At the AM05 level, orthorhombic Ta₂FeIr₃ (space group Cmmm) (remark: doubtful: it includes the strain energy of another functional's geometry) shows an energy of formation of -0.6 eV per atom.
At the r²SCAN+rVV10 level, cubic NaAc₂FeS₆ (space group Fm3̄m) shows an energy of formation of -1.5 eV per atom.
According to DFT (r2SCAN), tetragonal SrAuSeF (space group P4/nmm) has an energy of formation of -2.1 eV per atom.
At the PET-OMAD-S (machine-learned potential) level, tetragonal CdSn₄Se₅ (space group I4/m) shows an energy of formation of -0.4 eV per atom.